formula, space group, method, volume per atom [Å3/atom]
Sr-Ni-Pd compound SrNiPd4, "P-6m2, no. 187", r2SCAN meta-GGA, 18.0
Zn3WO6 (zinc tungsten oxide), "P63/mcm, no. 193", r2SCAN meta-GGA, 10.8